Simulation summary

When Ta(NtBu)(NEtMe)3 adsorbed on α-cristobalite SiO2(101) with 4.9 single silanols per nm² (coverage 0.61 per nm², intact) is calculated with r²SCAN+rVV10 (remark: this method missed its lab check), the binding energy to the surface (negative if bound) is -1.15 eV.